First-principles data

[transition-state theory on r²SCAN+rVV10] amorphous Si3N4 bearing 4.3 fluorine atoms and 4.3 NH groups per square nanometer, methoxo(methyl)bis(methylcyclopentadienyl)hafnium adsorbed, 1.16 nm² supercell (remark: not checked against measurements; one patch of a glass that a learned potential made; the slab has a lower form): Arrhenius E_des for intact molecular desorption at 250 °C = 0.91 eV, log10 of the prefactor of molecular desorption in s⁻¹ at 250 °C = 19.0, log10(k_des/s⁻¹) for molecular desorption at 150 °C = 8.1, log10(k_des/s⁻¹) for molecular desorption at 250 °C = 10.2, log10(k_des/s⁻¹) for molecular desorption at 350 °C = 11.6, log10(k_des/s⁻¹) for molecular desorption at 450 °C = 12.6
[HSE06-D3(BJ)//r²SCAN+rVV10] OH-terminated amorphous SiO2 (4.1 OH nm⁻²), reaction O-H* + RuCpEt(CO)2 → O-RuEt(CO)2* + CpH (RuCpEt(CO)2 = dicarbonyl(cyclopentadienyl)(ethyl)ruthenium) at a full inhibitor layer of bis(dimethylamino)dimethylsilane (bound by SiMe2(NMe2)2 + H* → SiC4H12N* + C2H7N; 2.1 per nm²), 1.45 nm² supercell (remark: not checked against measurements; an unconfirmed saddle; one patch of a glass that a learned potential made; the slab has a lower form): energy of the transition state with respect to the separated reactants = 1.88 eV, activation energy from the adsorbed state = 2.68 eV, ΔE_TS = E_TS(with inhibitor) − E_TS(without inhibitor), best site on each surface = 1.40 eV
[r²SCAN+rVV10] clean (110) facet of W, reaction HfI4 → HfI3* + I* at a full inhibitor layer of aniline (bound by aniline → C6H6N* + ½ H2; 2.7 per nm²), 1.48 nm² supercell (remark: not checked against measurements; a higher saddle may lie on the way): energy of the transition state with respect to the separated reactants = -0.91 eV, activation energy from the adsorbed state = 0.14 eV, ΔE_TS = E_TS(with inhibitor) − E_TS(without inhibitor), best site on each surface = 4.28 eV
[transition-state theory on r²SCAN+rVV10] amorphous HfO2 with 6.7 OH per nm², carrying the product of O-H* + MoO2Br2 → O-MoO2Br* + HBr, reaction MoO2Br* + H2 → MoHOBr(OH)*, 1.19 nm² cell, gas at 10 Pa (remark: not checked against measurements; one patch of a glass that a learned potential made; the product can fall back, so it assumes a further step that takes 1 s; with estimated vibrations): log10 of the net rate per site in s⁻¹ at 150 °C, ignoring competing reactions = -18.8, log10 of the net rate per site in s⁻¹ at 250 °C, ignoring competing reactions = -17.5, log10 of the net rate per site in s⁻¹ at 350 °C, ignoring competing reactions = -16.6, log10 of the net rate per site in s⁻¹ at 450 °C, ignoring competing reactions = -16.0
[rev-vdW-DF2//r²SCAN+rVV10] OH-terminated amorphous Al2O3 (7.2 OH nm⁻²), reaction O-[C5H10F3Si]* + MoO2Cl2 → O-MoOCl2(O[C5H10F3Si])* at a full inhibitor layer of (dimethylamino)dimethyl(3,3,3-trifluoropropyl)silane (bound by SiMe2(C2H4CF3)(NMe2) + H* → SiC5H10F3* + C2H7N; 1.8 per nm²), 1.11 nm² supercell (remark: not checked against measurements; one patch of a glass that a learned potential made; the slab has a lower form): energy of the transition state with respect to the separated reactants = 0.76 eV, activation energy from the adsorbed state = 1.13 eV, reaction energy with the products still adsorbed, referenced to the separated reactants = -0.42 eV
[transition-state theory on optB88-vdW//r²SCAN+rVV10] clean (100) surface of TiN, tricarbonyl(trimethylenemethane)ruthenium adsorbed on a full inhibitor layer of diethyl sulfide (bound by Et2S → C2H5S* + C2H5*; 2.2 per nm²), less one molecule per cell,, cell footprint 1.78 nm², gas pressure set to 10 Pa (remark: not checked against measurements; with estimated vibrations): log10 of the equilibrium fractional coverage by the intact molecule at 250 °C, ignoring reactions = -3.9
[HSE06-D3(BJ)//r²SCAN+rVV10] a-WO3 surface (4.1 OH nm⁻²) representing the native oxide of tungsten, reaction Ru(chd)(CO)3 → Ru(chd)(CO)2* + CO (Ru(chd)(CO)3 = tricarbonyl(1,3-cyclohexadiene)ruthenium), 1.46 nm² supercell (remark: not checked against measurements; one patch of a glass that a learned potential made): reaction energy with the products still adsorbed, referenced to the separated reactants = 0.35 eV, net reaction energy with reactants and products at infinite separation = 0.63 eV, desorption energy of the gaseous by-product = 0.28 eV
[r²SCAN+rVV10] a-MoO3 surface (4.1 OH nm⁻²) representing the native oxide of molybdenum, reaction O-[C4H12NSi]* + MoCl5 → O-MoCl4* + [C4H12NSi]Cl at a full inhibitor layer of bis(dimethylamino)dimethylsilane (bound by SiMe2(NMe2)2 + H* → SiC4H12N* + C2H7N; 2.0 per nm²), 1.46 nm² supercell (remark: one patch of a glass that a learned potential made): Bader charge on the reacting O atom in the transition state = -1.20 e, Bader charge on the reacting Si atom in the transition state = 2.99 e, Bader charge on the reacting Mo atom in the transition state = 2.21 e, Bader charge on the reacting Cl atom in the transition state = -0.68 e
[transition-state theory on r²SCAN+rVV10] clean (110) facet of Cu, tetrakis(dimethylamido)hafnium adsorbed on a full inhibitor layer of aniline (bound by aniline → C6H6N* + ½ H2; 3.7 per nm²), less one molecule per cell,, 1.08 nm² supercell (remark: not checked against measurements; with estimated vibrations): Arrhenius E_des for intact molecular desorption at 250 °C = 1.57 eV, log10 of the prefactor of molecular desorption in s⁻¹ at 250 °C = 22.3, log10(k_des/s⁻¹) for molecular desorption at 150 °C = 3.6, log10(k_des/s⁻¹) for molecular desorption at 250 °C = 7.2, log10(k_des/s⁻¹) for molecular desorption at 350 °C = 9.6
[transition-state theory on rev-vdW-DF2//r²SCAN+rVV10] bare C54-TiSi2(001), reaction Mo(PhEt)2 → C16H19Mo* + H* (by C-H scission; Mo(PhEt)2 = bis(ethylbenzene)molybdenum), 1.57 nm² cell, gas at 10 Pa (remark: this method missed its lab check on sticking probabilities; a higher saddle may lie on the way; a structure isn't fully relaxed; crowded by its periodic images; the slab has a lower form): log10 γ (γ = reaction probability per collision) at 250 °C = 0.0
[r²SCAN+rVV10] clean (0001) facet of Ru, reaction CCTBA → C12H9Co2O6* + H* (by C-H scission; CCTBA = dicobalt hexacarbonyl tert-butylacetylene) at a full inhibitor layer of (dimethylamino)trimethylsilane (bound by SiMe3(NMe2) → SiC5H14N* + ½ H2; 1.9 per nm²), less one molecule per cell,, 1.57 nm² supercell (remark: an unconfirmed saddle): Bader charge on the reacting C atom in the transition state = -0.46 e, Bader charge on the reacting H atom in the transition state = -0.07 e
[transition-state theory on r²SCAN+rVV10] clean (110) facet of Mo, reaction InCp → In* + C5H5* (InCp = (cyclopentadienyl)indium) at a full inhibitor layer of aniline (bound by aniline → C6H6N* + ½ H2; 2.6 per nm²), less one molecule per cell,, cell footprint 1.54 nm², gas pressure set to 10 Pa (remark: not checked against measurements; with estimated vibrations): Arrhenius activation energy E_a with the adsorbed state as initial state, T = 250 °C = 0.36 eV, log10 of the frequency factor for reaction of the adsorbed molecule in s⁻¹ at 250 °C = 13.1, log10 of the rate constant from the adsorbed state in s⁻¹ at 250 °C = 9.6, common logarithm of the rate coefficient for the reverse process (per second) at 250 °C = 7.6, log10 of the forward rate per site in s⁻¹ at 250 °C, ignoring the reverse reaction = 4.2
[r²SCAN+rVV10] rutile SnO2(110), hydroxylated (terminal OH: 4.7 nm⁻², bridging OH: 4.7 nm⁻²), reaction O-H* + HfCp(NMe2)3 → O-Hf(NMe2)3* + CpH (with further changes of bonds; HfCp(NMe2)3 = (cyclopentadienyl)tris(dimethylamido)hafnium), 1.29 nm² supercell (remark: not checked against measurements; other bonds change too; sensitive to the slab's thickness): net reaction energy with reactants and products at infinite separation = -1.58 eV
[rev-vdW-DF2//r²SCAN+rVV10] Co native oxide surface model: wurtzite CoO(0001), 5.7 OH/nm², all bridging, reaction O-H* + SiMe2(NMe2)2 → O-SiMe2(NMe2)* + HNMe2 (SiMe2(NMe2)2 = bis(dimethylamino)dimethylsilane), 1.40 nm² supercell (remark: r2SCAN+rVV10 missed its lab check on barriers; a lower path may exist; this method nearly closes the oxide's gap): energy of the transition state with respect to the separated reactants = 0.06 eV